- OH-terminated a-SiO2, 4.1 OH/nm², etch step (*O)3Si(OH) + HF(g) → (*O)2SiF(OH) + *OH (HF breaking the Si-O back bond, with a neighbouring group of the surface as the proton's relay), Si site, starting Si-O bonds (Å): 1.59, 1.61, 1.64, 1.65, cell 1.45 nm²: RPBE//r2SCAN+rVV10 (remark: r2SCAN+rVV10 missed its lab check on barriers; one patch of a glass that a learned potential made; one site of one small amorphous model; the surface is metastable, as it has a lower form) ΔE‡ relative to the adsorbed state 1.22 eV, ETS relative to the separated reactants 0.76 eV, activation barrier in the reverse direction 2.07 eV
- silicon (100) surface in the 2×1 reconstruction with one chlorine atom at each end of every dimer, etch step (*Si)2(*SiCl)SiCl + CF2(g) → (*Si)(*SiCl)SiCl-CF2-*Si (CF2 inserting into the Si-Si back bond), cell area 1.18 nm²: RPBE//r2SCAN+rVV10 (remark: r2SCAN+rVV10 missed its lab check on barriers) intrinsic activation barrier (referenced to the adsorbed reactants) 1.12 eV, ETS (relative to separated reactants) 1.18 eV, backward activation energy Ea,b 1.51 eV, effective activation energy Ea,eff (greatest rise from any state to any later state) 1.18 eV